Task: estimate the DFT-r2SCAN result for DyCuPb (P6_3/mmc).
Answer: imaginary dielectric function ε2 (interband only) at 0.5 eV 18, imaginary dielectric function ε2 (interband only) at 0.75 eV 21, imaginary dielectric function ε2 (interband only) at 1 eV 50, imaginary dielectric function ε2 (interband only) at 1.25 eV 29, imaginary dielectric function ε2 (interband only) at 1.5 eV 25 and imaginary dielectric function ε2 (interband only) at 2 eV 16